Calculated properties

Zn2BVAs4 [I-4] by DFT (PBEsol) (remark: doubtful: the cell is unstable against strain in DFT) -> elastic modulus C11 87.78 GPa, elastic modulus C12 80.56 GPa, elastic modulus C13 75.70 GPa, elastic modulus C33 119.1 GPa, elastic modulus C44 -4.82 GPa
CoPd3Ag5Sn3 [P3m1] by MACE-MPA-0 (machine-learned potential) -> elastic modulus C11 142.9 GPa, elastic modulus C12 79.37 GPa, elastic modulus C13 60.63 GPa, elastic modulus C33 138.0 GPa, elastic modulus C44 12.33 GPa, ω_max(Γ) of the simulation cell 164.8 1/cm